Q: What does BEEF-vdW, on RPBE's structures give for the (100) surface of ScCu3 (Pm-3m)?
A: The adsorption energy ΔE_S calculated with the BEEF-vdW functional is -3.89 eV.

Task: estimate the BEEF-vdW, on RPBE's structures result for Cu<sub>6</sub>Al<sub>5</sub>(111) (#65).
Answer: adsorption energy ΔE_S calculated with the BEEF-vdW functional -1.53 eV

Q: What does BEEF-vdW, on RPBE's structures give for Fe<sub>11</sub>Si<sub>5</sub>(100) (#221)?
A: The adsorption energy ΔE_S calculated with the BEEF-vdW functional is -2.82 eV.

Q: What does BEEF-vdW, on RPBE's structures give for Cu<sub>6</sub>ZnGa<sub>3</sub>(101) (#11) (remark: relaxed again to a volume 8% larger than its try's)?
A: The adsorption energy ΔE_S calculated with the BEEF-vdW functional is -0.85 eV.